Simulation summary

We ran r²SCAN on the Li–C complex (Li_i–C_O) in beta-Ga2O3 (space group C2/m, no. 12) (charge +1, on the O site with 3 Ga at 1.84 to 1.94 Å, atom: C with 1 O at 1.60 Å and 3 Ga at 1.93 to 1.98 Å, part of the defect) and found that its ground-state Bader charge of C is -0.76 e.
When a C atom (bonded to H, O and 2 C; one of 4 alike) of intact adsorbed Hf(OiPr)4 on amorphous SiO2 with 4.1 OH per nm² (coverage 0.34 per nm²) is calculated with r2SCAN on r2SCAN+rVV10 geometries (remark: one small patch, and a learned potential made the glass; the surface is metastable, as it has a lower form; at best metastable, as a reacted form is lower), the ground-state Bader charge of C is 0.55 e, the q_Bader(C) with the core hole (hole charge included) is -0.55 e, the core-hole-induced increase in the adsorbate's Bader electron count (overestimates CT) is 0.06 and the range of initial-state C 1s core-level shifts among like atoms (max − min) is 0.34 eV.